Computed values

Bi4Hf5(001) slab (No. 87), 7.6 Å slab by r²SCAN -> surface energy σ 1.22 J/m^2
Ca3Pd2Sn3 (No. 12) by r²SCAN -> Θ_D (elastic) 243.5 K
AsRu2S2Sb (No. 4) by HSE06 -> formation energy -0.64 eV per atom
AlGa2In2N5(100) slab (No. 5), 11.1 Å slab by PBEsol -> surface energy σ 2.46 J/m^2
MnAu4Ag (P4/mmm) by r2SCAN+rVV10 (remark: not the ground state) -> calculated electronic band gap 0.00 eV
Ge2Pd7Sn (No. 139) by HSE06 -> near-Fermi-level density of states (DOS, window half-width ≈ 0.2 eV) 0.291 states/eV per atom
O6Ru2Sr (No. 162), Si_O, 5.56% Si-doped by rVV10 (remark: doubtful: a missing or small moment may come from starting with too little spin, or none) -> net spin magnetisation per cell 0.001 Bohr magnetons, largest local magnetic moment (spin contribution) 0.002 Bohr magnetons
C5Y4 (No. 55), Zr_Y (5-fold site), 1/16 substitution by rev-vdW-DF2 (remark: doubtful: it includes the strain energy of another functional's geometry) -> energy of substitution -0.61 eV
GaIn2NSb2(11-20) slab (No. 156), 8.2 Å slab by r2SCAN+D3(BJ)+SOC (remark: doubtful: it includes the strain energy of another functional's geometry) -> surface energy σ 0.32 J/m^2
BPt(11-20) slab (No. 164), 7.7 Å slab by PBEsol -> calculated electronic band gap 0.00 eV
LaZrCo10 (Pmmm), neutral H interstitial, 24-atom cell by PBEsol -> largest host-atom relaxation distance 0.062 Å
NbTa4 (No. 87), neutral Ta_Nb, supercell of 25 atoms by TM -> near-Fermi-level density of states (DOS, window half-width ≈ 0.4 eV) 1.339 states/eV per atom